amorphous indium gallium oxide with an atomic In:Ga ratio of 1:2, Ga atom (neighbours O at 1.87, 1.89 and 1.90 Å; H at 1.55 Å; nearest metal In at 3.02 Å; 1.55 Å from the defect) at interstitial H (charge -1; as H on metal; nearest metals Ga at 1.5 Å, In at 3.0 Å, In at 3.0 Å, Ga at 3.1 Å and Ga at 3.2 Å) by HSE06 on r2SCAN geometries (remark: such values missed their lab check; a learned potential made the glass; usually not the lowest form at this charge; the sign means little, as η is near 1) => quadrupole coupling C_Q of ⁷¹Ga 25.4 MHz, field-gradient asymmetry η 0.94
amorphous InGaZnO4, O atom (bonded to 1 In, 1 Ga and 1 Zn; 3.99 Å from the defect) at interstitial H (charge +1; as a hydroxyl; nearest metals In at 2.6 Å, Ga at 2.7 Å, Zn at 2.7 Å, Zn at 2.8 Å and Ga at 3.0 Å) by HSE06 on r2SCAN geometries (remark: such values missed their lab check; a learned potential made the glass) => quadrupole coupling C_Q of ¹⁷O 2.43 MHz
orthorhombic La3Os (Pnma), r2SCAN structure, axes c < a < b by r2SCAN+SOC + Boltzmann transport with a constant mean free path (remark: the same calculation in r2SCAN missed its lab check) => ordinary weak-field Hall coefficient at 295 K (negative if electron-like) (field along a) -8.86 ×10⁻¹⁰ m³/C, ordinary weak-field Hall coefficient at 295 K (negative if electron-like) (field along b) -3.41 ×10⁻¹⁰ m³/C, ordinary weak-field Hall coefficient at 295 K (negative if electron-like) (field along c) -6.19 ×10⁻¹⁰ m³/C, ordinary weak-field Hall coefficient at 295 K (negative if electron-like) (averaged over directions) -6.16 ×10⁻¹⁰ m³/C
SiH2Cl(a) → SiH2(a) + Cl(a) on the Cu(111) facet by harmonic transition-state theory on optB88-vdW//rev-vdW-DF2 (remark: the same calculation in rev-vdW-DF2 missed its lab check on barriers) => log10 of the forward rate constant in s⁻¹ (200 °C) 8.9, log10 of the forward rate constant in s⁻¹ (300 °C) 9.5, log10 of the forward rate constant in s⁻¹ (400 °C) 10.0, log10 of the backward rate constant in s⁻¹ (300 °C, per site at unit coverages) 10.4
Hf(OiPr)4 adsorbed on β-Si3N4(0001) with 6.0 NH2 and 6.0 NH per nm², coverage 0.67 per nm², intact by r2SCAN+rVV10 => shortest bond from adsorbate Hf to surface N 2.40 Å, shortest hydrogen bond (N-H···O, from the surface's H to the acceptor) 2.02 Å, largest change in Hf-O bond length on adsorption 0.061 Å, largest change in C-O bond length on adsorption 0.014 Å
pristine W(110), reaction Zr(NMe2)4 → C8H23N4Zr* + H* (by C-H scission; Zr(NMe2)4 = tetrakis(dimethylamido)zirconium) at a full inhibitor layer of acetic acid (bound by AcOH → C2H3O2* + ½ H2; 7.4 per nm²), less one molecule per cell,, 1.48 nm² cell, gas at 10 Pa by transition-state theory on rev-vdW-DF2//r2SCAN+rVV10 (remark: not checked against measurements; a product has no bond to the surface, and might desorb; an unconfirmed saddle; assumes that the H is carried off; with estimated vibrations) => log10 of the net rate per site in s⁻¹, ignoring competing reactions (150 °C) -26.0, log10 of the net rate per site in s⁻¹, ignoring competing reactions (250 °C) -22.4, log10 of the net rate per site in s⁻¹, ignoring competing reactions (350 °C) -20.0
H-terminated Si(111) (one H per top-layer Si atom), N atom (in F2N; bonded to 2 F, and to Si of the surface) of reacted NF3 (split into F2N (on Si) and F (on Si)), coverage 0.87 per nm² by PBEsol ΔSCF on r2SCAN+rVV10 geometries (remark: other products may be lower; less sure, as electrons probably drifted into a level that the hole pulls down) => core-level N 1s binding energy (from the vacuum level of the adsorbate-free surface, calibrated to one measured line) 406.49 eV
α-cristobalite SiO2 (101) with a trimethylsiloxy grafting density of 2.4 nm⁻² and a surface OH density of 2.4 nm⁻², C atom (bonded to 3 H and Al; one of 2 alike) of intact adsorbed AlMe2(OiPr), coverage 0.61 per nm² by r2SCAN ΔSCF on r2SCAN+rVV10 geometries (remark: not checked against measurements; one of several forms of this termination) => core-level C 1s binding-energy shift (relative to C bonded to 3 H and Al in gaseous AlMe2(OiPr)) -2.13 eV, initial-state part of the C 1s shift (relative to C bonded to 3 H and Al in gaseous AlMe2(OiPr)) -1.02 eV, final-state (screening) part of the C 1s shift (relative to C bonded to 3 H and Al in gaseous AlMe2(OiPr)) -1.11 eV
H2Se adsorbed on the hydroxylated monoclinic ZrO2 (-111) surface (4.5 bridging OH/nm²), coverage 0.75 per nm², intact by r2SCAN+rVV10 (remark: at best metastable, as a reacted form is lower in r2SCAN+rVV10) => net Bader charge on the adsorbate 0.03 e, vacuum level shift on adsorption -0.04 eV
fluorinated wurtzite ZnO (10-10) surface with an F coverage of 11.9 nm⁻², ligand transfer F* + Sn(acac)2 → acac* + SnF(acac), which hands acac to a top Zn atom (originally bonded to 4 F and 1 O), 1.34 nm² cell by RPBE//r2SCAN+rVV10 (remark: not checked against measurements; the surface is metastable, as it has a lower form) => adsorption energy before reaction (negative if bound) 0.10 eV, reaction energy (from the separated reactants to the adsorbed products, before desorption) 0.94 eV, reaction energy (from the separated reactants to the separated products, in the surface's lowest form found) 0.23 eV
gaseous ZnCl2(NH3), name: amminedichlorozinc by CCSD(T)//ωB97X-D3(BJ) (remark: not checked against measurements) => vertical ionization energy 10.77 eV, adiabatic ionization energy 10.00 eV, vertical electron affinity 0.31 eV, adiabatic electron affinity 0.44 eV, anion vertical detachment energy 1.75 eV
TiO2(101) (anatase, clean surface), surface O atom (bonded to 2 Ti, and to Si of the adsorbate; 0.2 Å above the adsorbate-free surface's top heavy atom) beside the adsorbed product of the step SiMe3(NMe2) → SiMe3* + NMe2*, coverage 0.86 per nm² by HSE06 ΔSCF on r2SCAN+rVV10 geometries (remark: its lab check passed, but had no case like this; the product may have lower forms) => core-level O 1s binding energy (from the vacuum level of the adsorbate-free surface, calibrated to one measured line) 536.51 eV, core-level O 1s binding-energy shift (relative to the substrate's own line) 0.87 eV
non-crystalline SiOCN with 11 atom % H (represented by Si40O40N18C10H14), reaction Si-C + H2 → Si-H + H-C of one molecule with one Si-C bond, lowest found in a search over such bonds by PBE0-D3(BJ) on r2SCAN+rVV10 geometries (remark: the same calculation in r2SCAN+rVV10 missed its lab check on reaction energies; the glass is a bond-switching model) => reaction energy (from the free gas and the empty glass, negative if favourable) -2.35 eV
gas-phase dissociative ionization e⁻ + Si(NH2)(OMe)3 → Si(NH2)(OMe)2 + OCH3⁺ (rearranged) + 2 e⁻ by ωB97M-V//ωB97X-D3(BJ) (remark: not checked against measurements) => thermochemical threshold energy at 0 K 12.49 eV
interstitial H in amorphous In-Ga-Zn oxide (In:Ga:Zn = 10:1:1), charge -1, with H bonded to In at 1.89 Å, In at 1.95 Å, In at 2.44 Å, and 2.43 Å from the nearest O by r2SCAN (remark: a learned potential made the glass; this method's wavenumbers just missed their lab check) => highest harmonic wavenumber of H 1556 cm-1, Bader charge of H -0.48 e
H-free amorphous silicon oxycarbide (9% C) with one extra Ga atom, mean over cells' lowest sites by r2SCAN+rVV10 on r2SCAN geometries (remark: not checked against measurements; the glass is a bond-switching model; charge or spin leaves the guest in some cells; inside a band) => transition level above valence band (+3/+2) -0.09 eV
the gas-phase ion-pair formation e⁻ + C2H5Br → CH2Br⁺ + CH3⁻ + e⁻, parent molecule: bromoethane by B2GP-PLYP-D3(BJ)//ωB97X-D3(BJ) (remark: not checked against measurements) => thermochemical threshold energy at 0 K 12.36 eV
vapor-phase Y(SH)3 splitting into neutral Y(SH)2 and SH fragments by ωB97M-V//ωB97X-D3(BJ) (remark: not checked against measurements) => bond dissociation energy at 0 K 4.14 eV
the gas-phase dissociative ionization e⁻ + AuF3 → AuF2 + F⁺ + 2 e⁻ by ωB97M-V//ωB97X-D3(BJ) (remark: not checked against measurements) => thermochemical threshold energy at 0 K 19.16 eV
ε-CoSi by TASK (remark: not checked against measurements) => ballistic conductance per area (across the (001) plane) 0.0649 ×10¹⁵ S/m², ballistic conductance per area (across the (110) plane) 0.0657 ×10¹⁵ S/m², ballistic conductance per area (across the (111) plane) 0.0674 ×10¹⁵ S/m², ballistic conductance per area (mean over all planes) 0.0658 ×10¹⁵ S/m²
c-In2O3, Se_O center, charge 0, atom: O with 4 In at 2.09 to 2.25 Å, 4.3 Å from the defect by r2SCAN ΔSCF (remark: such values missed their lab check) => core-level O 1s binding-energy shift (relative to the perfect crystal) 0.32 eV, initial-state part of the O 1s shift (relative to the perfect crystal) 0.27 eV, final-state (screening) part of the O 1s shift (relative to the perfect crystal) 0.05 eV
LaScO3 perovskite, (001) film at -1% biaxial strain, space group P21/m, pseudocubic axes a ≤ b by LDA (remark: not checked against measurements) => lattice constant a 3.953 Å, lattice constant b 3.953 Å, lattice constant c 4.030 Å, volume per formula unit 62.96 Å³, mean bond angle at the anions that join octahedra 148.5 degrees, largest deviation of a cell angle from 90° 1.1 degrees
gas-phase ion-pair formation e⁻ + EtPO3H2 → CH3CH2PO2OH⁺ (rearranged) + H⁻ + e⁻, parent molecule: ethylphosphonic acid by B2GP-PLYP-D3(BJ)//ωB97X-D3(BJ) (remark: not checked against measurements) => thermochemical threshold energy at 0 K 11.59 eV
MgAl2O4 spinel (Fd-3m), Cu_i center by r2SCAN with HSE06 band edges (remark: a lower state may be missing; such peaks were too low in GaN) => emission peak if radiative (electron capture at charge +2) 3.43 eV